Simulation summary

r²SCAN run on substitutional B on the Ge site with added H near the GeO2/Ge(001) interface, z = 3.6 Å into Ge, with z = 0 at interface 1 (remark: one site in one model; the same calculation in HSE06 missed its lab check) finished: thermodynamic charge-state transition energy (0/-1) from the top of the germanium valence band = 0.26 eV
r²SCAN run on V_O–H complex near the Ge(001)/HfO2 interface, d = 0.4 Å from interface 1 (upper Ge(001)/a-HfO2 interface) into amorphous HfO2 (remark: one site in one model; a metastable level in HSE06; includes a wider rearrangement of the stack; the same calculation in HSE06 missed its lab check) finished: thermodynamic charge-state transition energy (+3/+2) from the top of the germanium valence band = 0.14 eV